First-principles data

SrRuSb2 (space group P4/nmm), (100) facet, slab thickness = 4.4 Å; v2-sregTM; calculated min. direct gap: 0.444 eV
HfZrMoIr (space group F-43m), (110) facet, slab thickness = 9.2 Å; DFT (r2SCAN); work function Φ: 4.28 eV
Ca3Ir2B (space group C2/c); OFR2 (remark: doubtful: it includes the strain energy of another functional's geometry); formation enthalpy: -0.46 eV/atom
MoPt5 (space group Cmmm), (100) facet, slab thickness = 7.8 Å; DFT (r2SCAN); mean distance to the closest neighbouring atom: 2.641 Å; slab thickness between the outermost nuclei: 6.034 Å; minimum distance between any two atoms: 2.589 Å